Q: What does HSE06 on r2SCAN geometries give for an O atom (bonded to 2 In and 1 Zn; to 3 In and 1 Zn without the defect; 3.00 Å from the defect) at an O vacancy (charge +2; the missing O was bonded to 2 In and 1 Zn; nearest metals Zn at 2.8 Å, In at 2.9 Å, Zn at 3.2 Å, In at 3.3 Å and Ga at 3.6 Å) in reduced-density amorphous InGaZnO₄ (ρ = 5.53 g cm⁻³) (remark: such values missed their lab check; a learned potential made the glass)?
A: The C_Q(¹⁷O) is 4.98 MHz.